Simulation summary

NpCdTl$_{2}$Cl$_{8}$ (P2/m) was studied in r2SCAN+rVV10, where its volume equals 31 Å³ per atom. C$_{8}$H$_{12}$Cd$_{2}$O$_{11}$ (P$\bar{1}$) was studied in HSE06, where its calculated band gap equals 6.2 eV. Within r2SCAN+rVV10, Ag$_{2}$LaSbSe$_{4}$ (Imma) is found to have a mean Bader basin volume (Ag) of 20.2 Å³, a mean Bader basin volume (La) of 21.4 Å³, a mean Bader basin volume (Sb) of 22.6 Å³ and a mean Bader basin volume (Se) of 28.6 Å³. Au$_{4}$Cu$_{2}$Ca (I4/mmm) was studied in r²SCAN, where its plasma frequency equals 5.77 eV, its rms Fermi velocity equals 7.97 ×10⁵ m/s, its resistivity times mean free path equals 12.7 ×10⁻¹⁶ Ω m², its lowest plasma frequency equals 5.40 eV, its highest plasma frequency equals 5.95 eV and its resistivity times mean free path along best axis equals 12.2 ×10⁻¹⁶ Ω m².